First-principles data

[PBE] Si3CGe2 [Imm2]: unit-cell parameter a = 3.640 Å, b lattice parameter = 11.03 Å, unit-cell edge length c = 5.208 Å, ρ = 3.837 g/cc, average nearest-neighbor distance ⟨dNN⟩ = 2.095 Å, minimum interatomic distance = 1.916 Å
[PBE+D3(BJ)] WMoSe2Te2 [P3m1], Sb substituting for W, 1 in 4: unit-cell parameter a = 3.434 Å, unit-cell edge length c = 13.21 Å, average distance from the dopant site to its 6 nearest neighbors = 2.848 Å, change in average atomic volume = 3.294 %
[PBE] tetragonal MnCoIn2 [P4/mmm]: unit-cell parameter a = 4.483 Å, unit-cell edge length c = 3.300 Å, ρ = 8.599 g/cc, average nearest-neighbor distance ⟨dNN⟩ = 2.783 Å, average distance between In and its 8 nearest neighbours = 2.783 Å
[PBE+D3(BJ)] trigonal WMoS3Se [P3m1], Bi_{Se} (next to 3 W), Bi doping level: 16.7%: unit-cell parameter a = 3.178 Å, unit-cell edge length c = 24.84 Å, average distance from the dopant site to its 3 nearest neighbors = 2.903 Å, change in average atomic volume = 1.161 %
[LDA] Ni6GaSi [P4/mmm]: unit-cell parameter a = 3.459 Å, unit-cell edge length c = 6.917 Å, ρ = 9.026 g/cc, average nearest-neighbor distance ⟨dNN⟩ = 2.418 Å, average distance between Ga and its 12 nearest neighbours = 2.471 Å
[PBEsol] InGa4Sb5 [Cm]: unit-cell parameter a = 7.552 Å, b lattice parameter = 4.411 Å, unit-cell edge length c = 18.07 Å, ρ = 5.583 g/cc, average nearest-neighbor distance ⟨dNN⟩ = 2.659 Å, average distance between In and its 4 nearest neighbours = 2.773 Å
[PBEsol] orthorhombic AlB3N4 [Amm2]: unit-cell parameter a = 2.685 Å, b lattice parameter = 5.416 Å, unit-cell edge length c = 7.727 Å
[PBEsol] trigonal ScInAlAs3 [P3m1], C_{As} (next to 3 In and 3 Sc), C doping level: 8.33%: unit-cell parameter a = 3.802 Å, unit-cell edge length c = 9.368 Å, average distance from the dopant site to its 6 nearest neighbors = 2.386 Å, change in average atomic volume = -3.564 %
[rev-vdW-DF2] AuBr [P42/ncm], Pt substituting for Au, 12.5% Pt: unit-cell parameter a = 4.072 Å, unit-cell edge length c = 12.91 Å, average distance from the dopant site to its 2 nearest neighbors = 2.436 Å, change in average atomic volume = -2.876 %
[PBEsol] rhombohedral Cd2TiSnO6 [R3]: unit-cell parameter a = 5.380 Å, unit-cell edge length c = 14.88 Å
[r²SCAN] monoclinic Ga2AlSbAs2 [Cm], Ge_{As} (next to 1 Al and 3 Ga), Ge doping level: 12.5%: unit-cell parameter a = 13.70 Å, b lattice parameter = 4.102 Å, unit-cell edge length c = 5.846 Å, average distance from the dopant site to its 4 nearest neighbors = 2.439 Å, change in average atomic volume = 0.068 %
[PBE] hcp Ru [P63/mmc]: unit-cell parameter a = 2.719 Å, unit-cell edge length c = 4.294 Å; vs observed: a = 2.704, c = 4.281 Å (293 K)